Calculated properties

Task: estimate the r2SCAN result for a Ge dangling bond (backed by three Ge) with added F near the interface of GeO2 on Ge(001) (1.5 Å into the Ge from interface 2) (remark: one site in one model; the site was built around H, so may be tight; a lower structure may be missing; not checked against measurements).
Answer: binding energy E<sub>b</sub> (> 0 if bound) with respect to the F interstitial 7.5 Å deep in Ge, for E<sub>F</sub> at the Ge VBM 1.83 eV, E<sub>b</sub> (relative to F_i at 7.5 Å depth in Ge, E<sub>F</sub> = E<sub>V</sub> + E<sub>g</sub>/2 of Ge, positive if bound) 1.57 eV and F binding energy referenced to an interstitial site 7.5 Å inside the Ge (Fermi energy at the CBM of Ge, positive if favorable) 1.30 eV